First-principles data

transition-state theory on optB88-vdW//r²SCAN+rVV10 predicts that the reaction C2H5O* + H2 → EtOH + H* at a full inhibitor layer of ethanol (bound by EtOH + OH* → C2H5O* + H2O; 3.4 per nm²) on amorphous SiO2 with 4.1 OH/nm² (1.45 nm² cell, gas at 10 Pa) (remark: r2SCAN+rVV10 missed its lab check on layers' densities and losses; one patch of a glass that a learned potential made; the saddle covers only part of the step; the slab has a lower form) has a log10 of the net rate per site in s⁻¹ at 150 °C, ignoring competing reactions of -23.5, a log10 of the net rate per site in s⁻¹ at 250 °C, ignoring competing reactions of -18.4, a log10 of the net rate per site in s⁻¹ at 350 °C, ignoring competing reactions of -15.0 and a log10 of the net rate per site in s⁻¹ at 450 °C, ignoring competing reactions of -12.6.